Simulation summary

wurtzite AlN with Sc on 12.5% of the cation sites, stress-free, one quasi-random Al42Sc6N48 cell, single domain / LDA / piezoelectric constant e33 2.01 C/m² / piezoelectric constant e31 -0.72 C/m² / piezoelectric constant e15 -0.33 C/m² / piezoelectric constant e31,f of a clamped film -1.60 C/m²
polar Pca2₁ phase of Hf$_{0.5}$Zr$_{0.5}$O$_2$ with 12.5 cat.% Sc and 12.5 cat.% Ta, 0 GPa, Hf$_{12}$Zr$_{12}$Sc$_4$Ta$_4$O$_{64}$ quasirandom supercell, single configuration, single domain, 1-axis on the long axis, 3-axis on the polarization vector as defined from cubic fluorite / LDA (remark: not checked against measurements) / piezoelectric constant e33 -1.58 C/m² / piezoelectric constant e31 -1.47 C/m² / piezoelectric constant e32 -1.55 C/m² / piezoelectric constant e15 -0.24 C/m² / piezoelectric constant e24 0.71 C/m²
wurtzite ZnS doped with 8.33% Mg on the cation sites, cell and ions relaxed to zero stress, one Zn$_{44}$Mg$_4$S$_{48}$ SQS cell, single ferroelectric domain / PBEsol (remark: not checked against measurements) / piezoelectric constant e33 0.22 C/m² / piezoelectric constant e31 -0.17 C/m² / piezoelectric constant e15 -0.11 C/m² / piezoelectric constant e31,f of a clamped film -0.24 C/m²
polar Pca2₁ phase of Hf$_{0.5}$Zr$_{0.5}$O$_2$ with 18.8 cat.% Eu and compensating vacancies on 4.69% of O sites, 0 GPa, Hf$_{13}$Zr$_{13}$Eu$_6$O$_{61}$ quasirandom supercell, single configuration, single domain, 1-axis on the long axis, 3-axis on the polarization vector as defined from cubic fluorite / PBEsol (remark: not checked against measurements; the polar phase is strongly distorted; a more distorted form of the stress-free polar phase is lower) / piezoelectric constant e33 -0.48 C/m² / piezoelectric constant e31 0.46 C/m² / piezoelectric constant e32 -0.38 C/m² / piezoelectric constant e15 0.10 C/m² / piezoelectric constant e24 0.64 C/m²
polar orthorhombic (Pca21) Hf0.5Zr0.5O2 with La on 12.5% of the cation sites, Ce on 6.25% of the cation sites and compensating vacancies on 3.12% of the O sites, stress-free, one quasi-random Hf13Zr13La4Ce2O62 cell, single domain, axis 1 the long one and 3 along the polarization as counted from fluorite / PBEsol (remark: not checked against measurements; the polar phase is strongly distorted) / piezoelectric constant e33 -0.65 C/m² / piezoelectric constant e31 -0.48 C/m² / piezoelectric constant e32 -0.74 C/m² / piezoelectric constant e15 0.15 C/m² / piezoelectric constant e24 0.48 C/m²
polar Pca2₁ phase of HfO$_2$ with 6.25 cat.% Pb and compensating vacancies on 3.12% of O sites, 0 GPa, Hf$_{30}$Pb$_2$O$_{62}$ quasirandom supercell, single configuration, single domain, 1-axis on the long axis, 3-axis on the polarization vector as defined from cubic fluorite / LDA (remark: not checked against measurements) / piezoelectric constant e33 -1.39 C/m² / piezoelectric constant e31 -1.34 C/m² / piezoelectric constant e32 -1.56 C/m² / piezoelectric constant e15 -0.16 C/m² / piezoelectric constant e24 0.61 C/m²
polar orthorhombic (Pca21) Hf0.5Zr0.5O2 with Y on 12.5% of the cation sites and compensating vacancies on 3.12% of the O sites, (001) film at 0% biaxial strain, one quasi-random Hf14Zr14Y4O62 cell, single domain, axis 1 the long one and 3 along the polarization as counted from fluorite / r2SCAN+rVV10 (remark: not checked against measurements) / piezoelectric constant e33 -0.76 C/m² / piezoelectric constant e31 -0.03 C/m² / piezoelectric constant e32 -1.12 C/m² / piezoelectric constant e15 0.21 C/m² / piezoelectric constant e24 0.70 C/m²
wurtzite AlN with Gd on 33.3% of the cation sites, (0001) film at +3% biaxial strain, one quasi-random Al32Gd16N48 cell, single domain / PBEsol (remark: not checked against measurements) / piezoelectric constant e33 2.47 C/m² / piezoelectric constant e31 -0.62 C/m² / piezoelectric constant e15 -0.24 C/m² / piezoelectric constant e31,f of a clamped film -2.00 C/m²
wurtzite AlN co-doped with Sr (25% of cation sites) and Ti (25% of cation sites), cell and ions relaxed to zero stress, one Al$_{24}$Sr$_{12}$Ti$_{12}$N$_{48}$ SQS cell, single ferroelectric domain / HSE06 (remark: not checked against measurements) / piezoelectric constant e33 1.43 C/m² / piezoelectric constant e31 -0.28 C/m² / piezoelectric constant e15 -0.25 C/m² / piezoelectric constant e31,f of a clamped film -0.99 C/m²
wurtzite Al$_{0.75}$Sc$_{0.25}$N doped with 8.33% Y on the cation sites, cell and ions relaxed to zero stress, one Al$_{32}$Sc$_{12}$Y$_4$N$_{48}$ SQS cell, single ferroelectric domain / PBEsol (remark: not checked against measurements) / piezoelectric constant e33 2.53 C/m² / piezoelectric constant e31 -0.76 C/m² / piezoelectric constant e15 -0.31 C/m² / piezoelectric constant e31,f of a clamped film -2.36 C/m²
wurtzite Ga$_{0.75}$Sc$_{0.25}$N doped with 8.33% B on the cation sites, cell and ions relaxed to zero stress, one Ga$_{32}$Sc$_{12}$B$_4$N$_{48}$ SQS cell, single ferroelectric domain / HSE06 (remark: not checked against measurements) / piezoelectric constant e33 1.49 C/m² / piezoelectric constant e31 -0.41 C/m² / piezoelectric constant e15 -0.25 C/m² / piezoelectric constant e31,f of a clamped film -1.03 C/m²
polar orthorhombic (Pca21) HfO2 with Gd on 6.25% of the cation sites, Ce on 3.12% of the cation sites and compensating vacancies on 1.56% of the O sites, stress-free, one quasi-random Hf29Gd2CeO63 cell, single domain, axis 1 the long one and 3 along the polarization as counted from fluorite / r2SCAN (remark: not checked against measurements) / piezoelectric constant e33 -1.25 C/m² / piezoelectric constant e31 -1.59 C/m² / piezoelectric constant e32 -1.43 C/m² / piezoelectric constant e15 -0.22 C/m² / piezoelectric constant e24 0.60 C/m²